Within HSE06 hybrid DFT, iron-site nickel in Nb₂FePd (P4/mmm) (12.5% Ni doping) is found to have an electronic density of states near the Fermi level (within about 0.4 eV) of 0.650 states/eV per atom. Within DD-r2SCANH, manganese-site chromium in Mn₂SCl₂ (C2/m) (1 out of 12) is found to have a computed energy separation between the highest filled and lowest empty states of 2.901 eV, a net μ_spin per cell of 1 μB and a maximum atom-resolved spin moment of 4.559 μB. Within DFT (PBEsol), HfTa2SiGe (Pmc21) is found to have an electronic density of states near the Fermi level (within about 0.4 eV) of 0.317 states/eV per atom, a Voigt–Reuss–Hill shear modulus of 118.5 GPa, an aggregate Young's modulus Y (VRH) of 294.9 GPa, a Γ-point frequency of the computational cell's topmost phonon branch of 411.3 cm^-1, an energy relative to the composition-weighted average of HfTa₂Si₂ and HfTa₂Ge₂ in their P4/mbm forms of 1.209 meV/atom and a Poisson's ratio (Voigt–Reuss–Hill average) of 0.245. Molybdenum-site germanium in MoP (P3m1) (1 out of 18) was studied in r2SCAN meta-GGA, where its lattice parameter along the a axis equals 3.256 Å, its length of lattice vector c equals 3.187 Å, its average distance from the dopant site to its 6 nearest neighbors equals 2.535 Å and its volume change per atom equals 1.468 %.